formula & space group & method & result \\
\hline
Pd3AgHg3 & C2/m & PET-MAD-S 1.6 (machine-learned potential) & arithmetic mean of the Voigt and Reuss shear moduli 24.05 GPa; Hill-averaged Young's modulus 67.47 GPa; highest phonon frequency at q = 0 for the cell used in the calculation 164.5 cm^-1; Poisson's ratio from the Hill-averaged bulk and shear moduli 0.403; polycrystalline P-wave velocity 3.264 km/s; aggregate shear-wave velocity VS 1.316 km/s \\
Y₈P₄Te₃Se & Imm2 & PET-MAD-S 1.6 (machine-learned potential) & arithmetic mean of the Voigt and Reuss shear moduli 41.17 GPa; Hill-averaged Young's modulus 101.7 GPa; highest phonon frequency at q = 0 for the cell used in the calculation 297.2 cm^-1; mixing energy relative to Y₂PTe and Y₂PSe in the P63/mmc structure 6.155 meV per atom; Poisson's ratio from the Hill-averaged bulk and shear moduli 0.235; polycrystalline P-wave velocity 4.763 km/s \\